Within DFT (r2SCAN), La6C2O2N (C2/m) is found to have a computed VBM–CBM gap of 0.0 eV.
IrPTe (Pbca) was studied in hybrid DFT (HSE06), where its computed VBM–CBM gap equals 1.5 eV.
Within hybrid DFT (HSE06), orthorhombic CuHf₂LaP₄ (Cmcm, orthorhombic) is found to have a computed VBM–CBM gap of 0.0 eV.
C11H14O3S2 (P21) was studied in r2SCAN+rVV10, where its computed VBM–CBM gap equals 3.4 eV.
orthorhombic O₄VY (Cmcm, orthorhombic) was studied in hybrid DFT (HSE06), where its computed VBM–CBM gap equals 4.9 eV. As measured, O4VY (I41/amd) has a band gap of 3.8 eV.
Within DFT (r2SCAN), monoclinic BaCu₈Mg₂O₂₆V₆ (Pm, monoclinic) is found to have a computed VBM–CBM gap of 0.8 eV.
orthorhombic AmCsTe₃Zn (Cmcm, orthorhombic) was studied in hybrid DFT (HSE06), where its computed VBM–CBM gap equals 0.4 eV.
monoclinic CuF₇FeRa (C2, monoclinic) was studied in r2SCAN+U, where its computed VBM–CBM gap equals 1.4 eV.